Calculated properties

Compound  Space group  System  Theory  Result
MnFe2B4  Immm  (114)-oriented surface  r2SCAN+rVV10  surface formation energy 2.55 J m⁻²
MgTi2O4  Fd-3m  -  PBEsol  average volume per atom 10.7 Å3/atom